{"formula": "MgV3Si2O8", "sg": "Cmcm", "xc": "r2SCAN+U", "calculated band gap [eV]": 2.65}
{"formula": "PaCmFe4", "sg": "P-3m1", "xc": "r²SCAN", "formation energy from the elements [eV/atom]": 0.03}
{"formula": "Fr2SbH", "sg": "Cmcm", "xc": "HSE", "calculated direct band gap [eV]": 0.98}
{"formula": "V2MoS6", "sg": "P63/mmc", "xc": "r2SCAN+rVV10", "signed distance to the hull of all other phases (positive above) [meV atom⁻¹]": 8, "crystal binding energy relative to isolated atoms [eV/atom]": 4.85, "D(EF) [per eV per atom]": 0.10}
{"formula": "MgScV2MoN5(10-12) slab", "sg": "P63mc", "xc": "GGA-PBEsol", "E_surf [J m-2]": 2.18}
{"formula": "Au2HfO5", "sg": "P21/c", "xc": "r²SCAN", "formation energy from the elements [eV/atom]": -1.47}
{"formula": "KBaSb", "sg": "F-43m", "xc": "r²SCAN", "bulk modulus K [GPa]": 21}
{"formula": "CaGdTiNbO6", "sg": "Cc", "xc": "r²SCAN", "bulk modulus K [GPa]": 186}
{"formula": "LiInAlSi2N5", "sg": "P21", "case": "(30-4) surface", "xc": "r²SCAN", "remark": "may be polar", "E_surf [J m-2]": 2.03}
{"formula": "YIn2N3", "sg": "P3m1", "xc": "r²SCAN", "remark": "the magnetic order is undecided", "largest local moment [μ_B]": 0.23, "μ_0M_s [T]": 0.00, "magnitude of the spin polarisation P at the Fermi energy [%]": 61, "ferromagnetic stabilization energy relative to the lowest competing magnetic order [meV per magnetic atom]": 4}
{"formula": "Ag3PdGaO4", "sg": "P2/m", "xc": "r²SCAN", "cell volume per atom [Å³ per atom]": 13.3}
{"formula": "Cu2Hg2O5", "sg": "P-1", "xc": "r2SCAN+rVV10", "theoretical density [g cm⁻³]": 9.36, "signed distance to the hull of all other phases (positive above) [meV atom⁻¹]": 49, "crystal binding energy relative to isolated atoms [eV/atom]": 3.20}
{"formula": "Y3RuSb4", "sg": "Pbcm", "xc": "r2SCAN+rVV10", "formation energy from the elements [eV/atom]": -1.04}
{"formula": "Li2Zn6FeAlO8(CO3)2", "sg": "Pc", "xc": "r2SCAN+U", "largest local moment [μ_B]": 3.77, "μ_0M_s [T]": 0.00, "ferromagnetic stabilization energy relative to the lowest competing magnetic order [meV per magnetic atom]": -229}
{"formula": "Cu2RuWO6", "sg": "P-1", "xc": "r²SCAN", "calculated band gap [eV]": 0.00}
{"formula": "Hf2GeN4", "sg": "Cmmm", "xc": "r²SCAN", "cell volume per atom [Å³ per atom]": 12.2}
{"formula": "BaHg2(AsO4)2", "sg": "P-1", "xc": "r²SCAN", "net magnetic moment μ [μB per atom]": 0.00}
{"formula": "MgZr2CN2", "sg": "P-3m1", "xc": "r²SCAN", "net magnetic moment μ [μB per atom]": 0.00}
{"formula": "NaMg4", "sg": "P-3", "xc": "r²SCAN", "formation energy from the elements [eV/atom]": 0.02}
{"formula": "Mn3SbAs", "sg": "P3m1", "xc": "HSE06+D3", "calculated direct band gap [eV]": 1.02, "theoretical density [g cm⁻³]": 5.93}
{"formula": "CoMnO2", "sg": "Pna21", "xc": "r2SCAN+U", "cell volume per atom [Å³ per atom]": 12.6}
{"formula": "BiCu(CO3)2", "sg": "P21", "xc": "r²SCAN", "cell volume per atom [Å³ per atom]": 12.8}
{"formula": "CoPtAl", "sg": "Cmcm", "xc": "r²SCAN", "formation energy from the elements [eV/atom]": -0.60}
{"formula": "Cu2OF2", "sg": "Fddd", "xc": "r2SCAN+rVV10", "net magnetic moment μ [μB per atom]": 0.00}
{"formula": "Zr5N6", "sg": "Cmcm", "xc": "r²SCAN", "G [GPa]": 111.7, "Young's modulus (Y) [GPa]": 289}
{"formula": "Co3Ga(0 0 1) slab", "sg": "P4/mmm", "xc": "r²SCAN", "E_surf [J m-2]": 2.08}
{"formula": "GaAlSbSe", "sg": "P-3m1", "case": "orbitals: Al Ga Sb Se", "xc": "r2SCAN+rVV10", "calculated electronic band gap of an unsupported layer [eV]": 0.00}
{"formula": "Zr3OsB4", "sg": "Pmmm", "xc": "r2SCAN, quasi-harmonic to first order", "mean linear thermal expansion coefficient at 300 K from r2SCAN [10⁻⁶/K]": 5.6, "r2SCAN average linear TEC in the range 300–1000 K [10⁻⁶/K]": 6.9, "thermodynamic Gruneisen parameter γth at T = 300 K from the r2SCAN meta-GGA": 1.54, "r2SCAN thermal pressure coefficient at 300 K [MPa/K]": 3.89}
{"formula": "SrC2", "sg": "R-3m", "xc": "HSE", "calculated direct band gap [eV]": 3.58}
{"formula": "La5Ni2", "sg": "C2/c", "xc": "r²SCAN", "cell volume per atom [Å³ per atom]": 29.1}
{"formula": "CsRuClO6", "sg": "P-1", "xc": "r²SCAN", "formation energy from the elements [eV/atom]": -0.86}
{"formula": "MnMoTeO6", "sg": "P21212", "xc": "r²SCAN", "formation energy from the elements [eV/atom]": -1.77}